Computed values

Q: What does r2SCAN give for triclinic Sr6Nb2O11(1-21) in #1?
A: The specific surface energy is 1.00 J/m^2.